Computed values

Within r2SCAN with HSE06 band edges, interstitial Si in rutile GeO2 (remark: a lower state may be missing; an unsure finite-size correction) is found to have a no-phonon line energy for hole trapping by the defect in charge state +2 of 2.33 eV, a dFC (hole capture, initial charge state +2) of 1.46 eV, an avg. phonon energy (h⁺ capture at q = +2) of 80 meV, a lower bound on the Huang–Rhys factor S for hole capture in charge state +2 of 18.3, a classical NMP hole-capture barrier (initial charge state +2) of 0.13 eV and an emission FWHM at 300 K for hole capture in charge state +2 of 0.84 eV.
A W-for-Ga substitution in CuAu-I AlAs2Ga (atomically ordered alloy) was studied in DD-RSH-CAM, where its no-phonon line energy for hole trapping by the defect in charge state 0 equals 1.21 eV, its dFC (hole capture, initial charge state 0) equals 0.13 eV, its avg. phonon energy (h⁺ capture at q = 0) equals 29 meV, its lower bound on the Huang–Rhys factor S for hole capture in charge state 0 equals 4.3, its classical NMP hole-capture barrier (initial charge state 0) equals 2.34 eV and its PL band maximum ħω_max for radiative capture of a VBM hole in charge state 0 equals 1.09 eV.
Interstitial B in wurtzite BeO was studied in r2SCAN with HSE06 band edges (remark: a lower state may be missing; the guest may have taken a host atom's site; an unsure finite-size correction), where its no-phonon line energy for hole trapping by the defect in charge state +2 equals 4.83 eV, its dFC (hole capture, initial charge state +2) equals 3.03 eV and its emission FWHM at 300 K for hole capture in charge state +2 equals 1.22 eV.
A Pt-for-Al substitution in alpha-Al2O3 in #167 was studied in DD-RSH-CAM, where its no-phonon line energy for hole trapping by the defect in charge state 0 equals 5.06 eV, its dFC (hole capture, initial charge state 0) equals 1.70 eV, its avg. phonon energy (h⁺ capture at q = 0) equals 77 meV, its lower bound on the Huang–Rhys factor S for hole capture in charge state 0 equals 22.0, its classical NMP hole-capture barrier (initial charge state 0) equals 1.66 eV and its PL band maximum ħω_max for radiative capture of a VBM hole in charge state 0 equals 3.36 eV.
A Cr-for-Al substitution in normal spinel Al2MgO4 was studied in DD-RSH-CAM (remark: this method missed its lab check on levels), where its no-phonon line energy for hole trapping by the defect in charge state -1 equals 7.21 eV, its dFC (hole capture, initial charge state -1) equals 1.92 eV, its avg. phonon energy (h⁺ capture at q = -1) equals 67 meV, its lower bound on the Huang–Rhys factor S for hole capture in charge state -1 equals 28.5, its classical NMP hole-capture barrier (initial charge state -1) equals 3.62 eV and its PL band maximum ħω_max for radiative capture of a VBM hole in charge state -1 equals 5.28 eV.
A Ce-for-Ga substitution in hexagonal GaN was studied in r2SCAN with HSE06 band edges (remark: not checked against measurements), where its no-phonon line energy for hole trapping by the defect in charge state 0 equals 2.29 eV, its dFC (hole capture, initial charge state 0) equals 0.39 eV, its avg. phonon energy (h⁺ capture at q = 0) equals 76 meV, its lower bound on the Huang–Rhys factor S for hole capture in charge state 0 equals 5.1, its classical NMP hole-capture barrier (initial charge state 0) equals 2.32 eV and its emission FWHM at 300 K for hole capture in charge state 0 equals 0.43 eV.
Interstitial As in Al7InN8 in #8 (atomically ordered alloy) was studied in DD-RSH-CAM (remark: a lower state may be missing; this method missed its lab check on levels), where its no-phonon line energy for electron trapping by the defect in charge state +1 equals 2.62 eV, its E_rel (e⁻ capture at q = +1) equals 0.73 eV, its average phonon energy ⟨ħω⟩ for electron trapping at a defect of charge +1 equals 82 meV, its lower bound to the Huang-Rhys S factor for electron capture at a centre in charge state +1 equals 8.9, its classical barrier for nonradiative electron capture in the +1 charge state equals 1.24 eV and its photoluminescence peak energy for radiative recombination of a conduction-band electron with the defect in charge state +1 equals 1.90 eV.
Within r2SCAN with HSE06 band edges + a polaron self-interaction correction, Na on Al's site in ScAl7N8 in Cm (an ordered alloy, on the 2a site with 4 N neighbours at a mean 1.91 Å) (remark: a lower state may be missing) is found to have a no-phonon line energy for electron trapping by the defect in charge state -1 of 3.25 eV, an E_rel (e⁻ capture at q = -1) of 0.67 eV, an average phonon energy ⟨ħω⟩ for electron trapping at a defect of charge -1 of 77 meV, a lower bound to the Huang-Rhys S factor for electron capture at a centre in charge state -1 of 8.7, a classical barrier for nonradiative electron capture in the -1 charge state of 2.50 eV and a 300 K emission peak width (FWHM) for capture of a CBM electron by the -1 charge state of 0.56 eV.
F on Ge's site in zinc-blende GeSi in F-43m was studied in DD-RSH-CAM, where its no-phonon line energy for electron trapping by the defect in charge state 0 equals 0.60 eV.
Within r2SCAN with HSE06 band edges, interstitial Ti in zinc blende AsB (remark: a lower state may be missing; a charge may not be stable) is found to have a no-phonon line energy for electron trapping by the defect in charge state +2 of 1.54 eV, an E_rel (e⁻ capture at q = +2) of 0.08 eV, an average phonon energy ⟨ħω⟩ for electron trapping at a defect of charge +2 of 57 meV, a lower bound to the Huang-Rhys S factor for electron capture at a centre in charge state +2 of 1.3, a classical barrier for nonradiative electron capture in the +2 charge state of 7.10 eV and a 300 K emission peak width (FWHM) for capture of a CBM electron by the +2 charge state of 0.17 eV.
Within HSE06, a H-for-Te substitution in cubic TeZn (remark: this method missed its lab check on levels) is found to have a no-phonon line energy for hole trapping by the defect in charge state -2 of 1.96 eV, a dFC (hole capture, initial charge state -2) of 0.49 eV, an avg. phonon energy (h⁺ capture at q = -2) of 18 meV, a classical NMP hole-capture barrier (initial charge state -2) of 1.11 eV, a PL band maximum ħω_max for radiative capture of a VBM hole in charge state -2 of 1.47 eV and an emission FWHM at 300 K for hole capture in charge state -2 of 0.38 eV.
Within DD-RSH-CAM, a Cu-for-Ti substitution in rhombohedral BaO3Ti (remark: this method missed its lab check on levels) is found to have a no-phonon line energy for electron trapping by the defect in charge state -1 of 4.33 eV, an E_rel (e⁻ capture at q = -1) of 1.33 eV, an average phonon energy ⟨ħω⟩ for electron trapping at a defect of charge -1 of 76 meV, a lower bound to the Huang-Rhys S factor for electron capture at a centre in charge state -1 of 17.5, a classical barrier for nonradiative electron capture in the -1 charge state of 1.70 eV and a photoluminescence peak energy for radiative recombination of a conduction-band electron with the defect in charge state -1 of 3.00 eV.
In on Zr's site in ZrSiO4 in I41/amd was studied in r2SCAN with HSE06 band edges + a polaron self-interaction correction (remark: this method missed its lab check on levels), where its no-phonon line energy for electron trapping by the defect in charge state 0 equals 5.56 eV, its E_rel (e⁻ capture at q = 0) equals 1.25 eV, its average phonon energy ⟨ħω⟩ for electron trapping at a defect of charge 0 equals 69 meV, its lower bound to the Huang-Rhys S factor for electron capture at a centre in charge state 0 equals 18.1, its classical barrier for nonradiative electron capture in the 0 charge state equals 3.70 eV and its 300 K emission peak width (FWHM) for capture of a CBM electron by the 0 charge state equals 0.74 eV.
Within DD-RSH-CAM, a Ge-for-Mo substitution in 2H-MoS2 is found to have a no-phonon line energy for hole trapping by the defect in charge state -2 of 0.83 eV, a dFC (hole capture, initial charge state -2) of 0.05 eV, a PL band maximum ħω_max for radiative capture of a VBM hole in charge state -2 of 0.79 eV and an emission FWHM at 300 K for hole capture in charge state -2 of 0.11 eV.
A Ga-for-Si substitution in α-quartz O2Si was studied in HSE06 (remark: a lower state may be missing; not checked against measurements), where its no-phonon line energy for electron trapping by the defect in charge state 0 equals 6.41 eV, its E_rel (e⁻ capture at q = 0) equals 1.57 eV, its average phonon energy ⟨ħω⟩ for electron trapping at a defect of charge 0 equals 83 meV, its lower bound to the Huang-Rhys S factor for electron capture at a centre in charge state 0 equals 18.9, its classical barrier for nonradiative electron capture in the 0 charge state equals 3.75 eV and its photoluminescence peak energy for radiative recombination of a conduction-band electron with the defect in charge state 0 equals 4.85 eV.
Interstitial N in zinc-blende GaSb in F-43m was studied in DD-RSH-CAM (remark: an unsure finite-size correction; a lower state may be missing; this method missed its lab check on levels), where its no-phonon line energy for electron trapping by the defect in charge state 0 equals 0.66 eV, its E_rel (e⁻ capture at q = 0) equals 0.28 eV, its average phonon energy ⟨ħω⟩ for electron trapping at a defect of charge 0 equals 26 meV, its classical barrier for nonradiative electron capture in the 0 charge state equals 0.13 eV, its photoluminescence peak energy for radiative recombination of a conduction-band electron with the defect in charge state 0 equals 0.38 eV and its 300 K emission peak width (FWHM) for capture of a CBM electron by the 0 charge state equals 0.29 eV.
Within DD-RSH-CAM, a Mo-for-Al substitution in AlAs4In3 in #215 (atomically ordered alloy) is found to have a no-phonon line energy for hole trapping by the defect in charge state 0 of 0.96 eV, a dFC (hole capture, initial charge state 0) of 0.23 eV, an avg. phonon energy (h⁺ capture at q = 0) of 21 meV, a lower bound on the Huang–Rhys factor S for hole capture in charge state 0 of 11.0, a classical NMP hole-capture barrier (initial charge state 0) of 0.58 eV and a PL band maximum ħω_max for radiative capture of a VBM hole in charge state 0 of 0.73 eV.
A Ru-for-Ti substitution in anatase O2Ti was studied in HSE06, where its no-phonon line energy for hole trapping by the defect in charge state 0 equals 2.29 eV, its dFC (hole capture, initial charge state 0) equals 0.76 eV, its avg. phonon energy (h⁺ capture at q = 0) equals 90 meV, its lower bound on the Huang–Rhys factor S for hole capture in charge state 0 equals 8.5, its classical NMP hole-capture barrier (initial charge state 0) equals 0.77 eV and its PL band maximum ħω_max for radiative capture of a VBM hole in charge state 0 equals 1.53 eV.
Interstitial Mo in ferroelectric LiNbO3 was studied in DD-RSH-CAM (remark: a lower state may be missing; an unsure finite-size correction; a charge may not be stable; the guest may have taken a host atom's site; this method missed its lab check on levels), where its no-phonon line energy for electron trapping by the defect in charge state +6 equals 3.17 eV, its E_rel (e⁻ capture at q = +6) equals 1.10 eV, its average phonon energy ⟨ħω⟩ for electron trapping at a defect of charge +6 equals 86 meV, its lower bound to the Huang-Rhys S factor for electron capture at a centre in charge state +6 equals 12.8, its classical barrier for nonradiative electron capture in the +6 charge state equals 0.98 eV and its photoluminescence peak energy for radiative recombination of a conduction-band electron with the defect in charge state +6 equals 2.07 eV.
Within HSE06, interstitial Si in cubic SeZn (remark: a lower state may be missing; a charge may not be stable; this method missed its lab check on levels) is found to have a no-phonon line energy for hole trapping by the defect in charge state +1 of 1.54 eV, a dFC (hole capture, initial charge state +1) of 0.84 eV, an avg. phonon energy (h⁺ capture at q = +1) of 20 meV, a lower bound on the Huang–Rhys factor S for hole capture in charge state +1 of 42.9, a classical NMP hole-capture barrier (initial charge state +1) of 0.14 eV and a PL band maximum ħω_max for radiative capture of a VBM hole in charge state +1 of 0.70 eV.
Within DD-RSH-CAM, a K-for-C substitution in 4H-CSi in #186 (lattice site of multiplicity 2 and Wyckoff letter b, bonded to 4 Si, bond lengths averaging 1.88 Å) (remark: a lower state may be missing) is found to have a no-phonon line energy for electron trapping by the defect in charge state +2 of 1.73 eV, an E_rel (e⁻ capture at q = +2) of 0.21 eV, an average phonon energy ⟨ħω⟩ for electron trapping at a defect of charge +2 of 85 meV, a lower bound to the Huang-Rhys S factor for electron capture at a centre in charge state +2 of 2.5, a classical barrier for nonradiative electron capture in the +2 charge state of 2.75 eV and a photoluminescence peak energy for radiative recombination of a conduction-band electron with the defect in charge state +2 of 1.52 eV.
Within DD-RSH-CAM, an Y-for-Hf substitution in HfO4Zr in #65 (remark: a lower state may be missing; this method missed its lab check on levels) is found to have a no-phonon line energy for electron trapping by the defect in charge state 0 of 5.11 eV, an E_rel (e⁻ capture at q = 0) of 1.63 eV, an average phonon energy ⟨ħω⟩ for electron trapping at a defect of charge 0 of 49 meV, a lower bound to the Huang-Rhys S factor for electron capture at a centre in charge state 0 of 33.0, a classical barrier for nonradiative electron capture in the 0 charge state of 1.87 eV and a photoluminescence peak energy for radiative recombination of a conduction-band electron with the defect in charge state 0 of 3.48 eV.
Within HSE06, a Bi-for-S substitution in 2H-S2W (remark: not checked against measurements) is found to have a no-phonon line energy for electron trapping by the defect in charge state 0 of 1.39 eV, an E_rel (e⁻ capture at q = 0) of 0.09 eV, an average phonon energy ⟨ħω⟩ for electron trapping at a defect of charge 0 of 23 meV, a lower bound to the Huang-Rhys S factor for electron capture at a centre in charge state 0 of 3.8, a classical barrier for nonradiative electron capture in the 0 charge state of 5.00 eV and a photoluminescence peak energy for radiative recombination of a conduction-band electron with the defect in charge state 0 of 1.30 eV.
Within r2SCAN with HSE06 band edges, a Sb-for-Dy substitution in Dy2O3 in #206 (substitutional site 8a, coordination number 6 with O ligands, mean bond length at the site 2.28 Å) is found to have a no-phonon line energy for hole trapping by the defect in charge state 0 of 2.78 eV, a dFC (hole capture, initial charge state 0) of 1.19 eV, an avg. phonon energy (h⁺ capture at q = 0) of 52 meV, a lower bound on the Huang–Rhys factor S for hole capture in charge state 0 of 23.0, a classical NMP hole-capture barrier (initial charge state 0) of 0.53 eV and an emission FWHM at 300 K for hole capture in charge state 0 of 0.67 eV.